the AlPtLa2 (11-20) surface in R3m (13.6 Å thick film) was studied in r2SCAN+rVV10, where its vacuum work function equals 3.3 eV.